Task: estimate the scalar-relativistic r2SCAN result for an isolated Be⁰–Fe⁰ atom pair (energies in the center-of-mass system, collision at zero impact parameter, lowest state found) (remark: not checked against measurements).
Answer: distance of closest approach at 1000 eV 0.2884 angstrom and distance of closest approach at 3000 eV 0.1729 angstrom

Q: What does scalar-relativistic LDA give for an isolated Ti⁰–As⁰ atom pair (energies in the center-of-mass system, collision at zero impact parameter, lowest state found) (remark: not checked against measurements)?
A: The distance of closest approach at 1 eV is 1.667 angstrom, the distance of closest approach at 3 eV is 1.610 angstrom, the distance of closest approach at 10 eV is 1.471 angstrom, the distance of closest approach at 30 eV is 1.265 angstrom, the distance of closest approach at 100 eV is 1.009 angstrom and the distance of closest approach at 300 eV is 0.767 angstrom.

Q: What does scalar-relativistic MP2 give for an isolated C⁰–Si⁰ atom pair (energies in the center-of-mass system, collision at zero impact parameter, lowest state found) (remark: not checked against measurements; less sure, as one determinant describes the pair poorly)?
A: The distance of closest approach at 1 eV is 1.304 angstrom, the distance of closest approach at 3 eV is 1.247 angstrom and the distance of closest approach at 10 eV is 1.114 angstrom.

Task: estimate the scalar-relativistic MP2 result for an isolated Al⁰–Ga⁰ atom pair (energies in the center-of-mass system, collision at zero impact parameter, lowest state found) (remark: not checked against measurements).
Answer: distance of closest approach at 1000 eV 0.4616 angstrom and distance of closest approach at 3000 eV 0.3071 angstrom